First-principles data

Crystal; Space group; System; Theory; Remark; ²⁷Al Fermi contact coupling A_iso [MHz]; ²⁷Al dipolar hyperfine coupling b (A_∥ = a_iso + 2b) [MHz]
wurtzite AlN; P63mc; Zr on Al's site next to a vacancy of N, charge +1, spin 1/2, about Cs symmetry, nucleus: Al with 4 N at 1.89 to 1.90 Å, 3.19 Å from the atom with the most spin; DD-PBE0 on HSE06 geometries; the isotropic part lacks core polarization; 10.5; 0.90
sapphire (aluminium oxide); -; Nb_Al defect, charge -1, spin 3/2, about C3 symmetry, nucleus: Al with 6 O at 1.79 to 2.01 Å, 3.24 Å from the atom with the most spin, mean of 3 alike; r2SCAN on HSE06 geometries; the isotropic part lacks core polarization; 4.71; 0.49